Computed values

Within DFT (r2SCAN), Fe1 N3 Sm2 in Immm is found to have a hole eff. mass (b direction) of 0.52 m₀, a hole effective mass along [100] of 0.79 m₀ and a mh* along c of 1.4 m₀.
C18H17BrO4 in P-1 was studied in r2SCAN+rVV10, where its hole eff. mass (16° from a) equals 6.2 m₀, its hole mass 21° off [111] equals 22 m₀ and its hole mass 4° off [01−1] equals 48 m₀.
Within DFT (r2SCAN), O6 Rb3 Sb1 Sr2 in C2/m is found to have a hole eff. mass (3° from a) of 3.1 m₀, a hole eff. mass (b direction) of 4.5 m₀ and a hole effective mass at 3° from the normal to the ab plane of 7.9 m₀.
Ge1 K1 Te3 V1 in P2_1/m was studied in r2SCAN+rVV10, where its hole eff. mass (b direction) equals 0.39 m₀, its hole eff. mass (4° from c) equals 1.2 m₀ and its mh at 4° to the (100) plane normal equals 4.9 m₀.
Within DFT (r2SCAN), Fe1 Nb2 Ru1 Sb2 in Pm is found to have a mh at 22° to the (100) plane normal of 0.82 m₀, a hole eff. mass (b direction) of 0.94 m₀ and a hole mass 3° off [10−1] of 1.1 m₀.
Cd1 Gd1 K1 Te3 in Cmcm was studied in r2SCAN+rVV10, where its hole effective mass along [100] equals 0.24 m₀, its mh* along c equals 1.7 m₀ and its hole eff. mass (b direction) equals 1.7 m₀.
Within r2SCAN+rVV10, Br7 Ca2 Rb3 in I4/mmm is found to have an in-plane (ab) hole effective mass of 3.7 m₀ and a mh* along c of 3.2 m₀.
Ag1 Cl5 Li4 in P3m1 was studied in DFT (r2SCAN), where its in-plane (ab) hole effective mass equals 2.9 m₀.
Within DFT (r2SCAN), SrGa4S7 in Pmn21 is found to have a hole eff. mass (b direction) of 1.4 m₀, a mh* along c of 2.0 m₀ and a hole effective mass along [100] of 9.5 m₀.
Within DFT (r2SCAN), Cu2 Ra2 S5 U1 in C2/m is found to have a hole eff. mass (b direction) of 0.90 m₀ and a hole effective mass along [100] of 11 m₀.
Br2 Nd1 O2 Pr1 in P4mm was studied in r2SCAN+rVV10, where its in-plane (ab) hole effective mass equals 1.6 m₀ and its mh* along c equals 1.3 m₀.
Within r2SCAN+rVV10, C14H14Br4O5 in P-1 is found to have a hole effective mass at 3° from the normal to the ab plane of 5.8 m₀, a mh at 3° to the (100) plane normal of 11 m₀ and a mh* (3° from b) of 26 m₀.